At the r²SCAN level, Ti4Ga2S (space group C2/m, monoclinic) shows a density of states within about 0.2 eV of the Fermi level of 0.717 states/eV per atom.
At the HSE level, MoZrTi2O8 (space group P422) shows a largest spin moment on one atom of 1.709 μB.
At the LDA level, Ru7RhNi2 (space group P3m1, trigonal) shows a density of states within about 0.2 eV of the Fermi level of 1.002 states/eV per atom.
According to rev-vdW-DF2, SnBiS (space group C2/m) has a density of states within about 0.2 eV of the Fermi level of 0.243 states/eV per atom.
According to LDA, LiTaPtZn (space group F-43m, cubic) has an electron effective mass of 0.31 electron masses.
According to r²SCAN, ordered Mg0.5Cd0.5S (space group P4/mmm, tetragonal) (in the unit cell of MgCdSe2) has a bulk modulus of 43 GPa.
According to r²SCAN+D3(BJ), C6H9N3S2 (space group P21, monoclinic) (ε_biax = -2.4% in the (001) plane) has a volume of 11.1 Å³ per atom.
At the r²SCAN level, Ir7Pd2 (space group P-62m, hexagonal) shows an elastic constant C33 of 590.5 GPa, an elastic constant C44 of 71.39 GPa, a Poisson's ratio (Hill average) of 0.396, a longitudinal speed of sound in a polycrystal of 4.536 km/s, a transverse speed of sound in a polycrystal of 1.883 km/s and an elastic Debye temperature of 260.2 K.
According to r²SCAN, Ir3Ru4 (space group Imm2) has a density of states within about 0.2 eV of the Fermi level of 0.881 states/eV per atom.
At the r²SCAN+rVV10 level, Sn2Si5C4Ge3 (space group R3m, rhombohedral) (at 1.5 gigapascals) shows a change in volume of -2.481 %.
At the GGA-PBEsol level, Sc4ZrAg (space group P4/mmm, tetragonal) (+2.4% biaxial (001) strain at constant perpendicular cell length) shows a density of states within about 0.2 eV of the Fermi level of 1.507 states/eV per atom, an energy relative to the unstrained cell of 11.13 meV/atom and a mean in-plane stress, positive in tension of 3.225 GPa.
According to PET-OMat-S (machine-learned potential), Ru3Co4Ag (space group Cm) has a formation energy of 0.27 eV per atom.
According to SevenNet-l3i5 (machine-learned potential), HfZrSn2S8 (space group C2/m, monoclinic) (ε_biax = +2.4% in the (001) plane) has an energy relative to the unstrained cell of 6.258 meV/atom and a mean in-plane stress, positive in tension of 1.651 GPa.
At the PET-MAD-S 1.6 (machine-learned potential) level, tristrontium dibismuthide (Sr3Bi2) (space group R-3c, rhombohedral) shows a bulk modulus of 27 GPa.
According to GGA-PBEsol, Zr2TiGe2 (space group P4/mbm, tetragonal) has a density of states within about 0.2 eV of the Fermi level of 1.007 states/eV per atom.
At the r²SCAN level, In5GaSb6 (space group C222, orthorhombic) (ε_biax = +1% in the (010) plane) shows a longest distance from Sb to its first shell of neighbours of 2.857 Å and a strain normal to the (010) plane of -1.010 %.
According to r²SCAN, alpha-cristobalite GeO2 (space group P41212) (+2.4% biaxial strain in the (100) plane, other dimensions held) has a hole mass (harmonic mean over directions) of 2.873 m_e, an energy relative to the unstrained cell of 1.399 meV/atom and a mean in-plane stress, positive in tension of 1.081 GPa.
According to HSE, DyGaH4F2 (space group I4/mmm, tetragonal) has a magnetic moment of 0.62 μB per atom.
At the TASK level, Al3Mo2Cu (space group P4/mmm) (-1% biaxial strain in the (001) plane) shows a density of states within about 0.2 eV of the Fermi level of 0.432 states/eV per atom.
According to GAM, Sn4SSe2Te (space group P2/m, monoclinic) (at 1.5 gigapascals) has a volume of 29.8 Å³ per atom.
According to GGA-PBEsol, WRu4NiAl2 (space group R-3m, rhombohedral) has a volume of 13.3 Å³ per atom.
According to optB86b-vdW+SOC, Pb2FeNbO6 (space group Fm-3m, cubic) (remark: not the ground state) has a magnetic moment of 0.49 μB per atom.
According to rVV10, C7H5Br2NO2 (space group P-1, triclinic) (+2% strain along [010], no Poisson relaxation) has a theoretical band gap of 2.60 eV.
At the vdW-DF-cx level, TiCoAgAl (space group I-4m2, tetragonal) shows a theoretical band gap of 0.00 eV.